* kesterite SnZnAg2Te4, absolute temperature 300 K: r2SCAN+rVV10 third-order force as a percentage of the second-order force for classical thermal displacements 24, percentage share of four-phonon interactions in the scattering of heat-conducting phonons 29, Wigner coherence term as a percentage of total κ_L 6
* Pb3I2O6Cl4 [C2/c]: r2SCAN one-dimensional rms displacement of Pb atoms at 0 K 0.042 angstrom, one-dimensional rms displacement of I atoms at 0 K 0.038 angstrom, one-dimensional rms displacement of Cl atoms at 0 K 0.064 angstrom, one-dimensional rms displacement of O atoms at 0 K 0.069 angstrom